Calculated properties

compound, space group, case, method, remark, result, experiment
cubic TiBaO3, #221, -2% [001] uniaxial strain, HSE, -, calculated band gap E_g 3.18 eV, "unstrained TiBaO3 (Pm-3m): band gap = 3.41 eV (thermal gap from high-temperature equilibrium conductivity (above 600 C), conductivity minimum vs PO2)"
monoclinic Mo2AlAgO8, #3, -, GGA-PBE, doubtful, average high-frequency dielectric constant 7.819, -